First-principles data

The reaction O-H* + Hf(NMe2)4 → O-Hf(NMe2)3* + HNMe2 (Hf(NMe2)4 = tetrakis(dimethylamido)hafnium) at a full inhibitor layer of butylamine (bound by BuNH2 + OH* → C4H10N* + H2O; 4.2 per nm²), less one molecule per cell, on a-HfO2 (6.7 OH/nm²) (lateral cell area 1.19 nm², under 10 Pa of gas) was studied in transition-state theory on optB88-vdW//r2SCAN+rVV10 (remark: not checked against measurements; from a constrained structure, not a true saddle; one patch of a glass that a learned potential made; the separated products may be too high; the top may be a constrained point on the way into the layer; with estimated vibrations), where its log10 of the net rate per site in s⁻¹ at 150 °C, ignoring competing reactions equals -3.0, its log10 of the net rate per site in s⁻¹ at 250 °C, ignoring competing reactions equals -3.9 and its log10 of the net rate per site in s⁻¹ at 350 °C, ignoring competing reactions equals -4.5.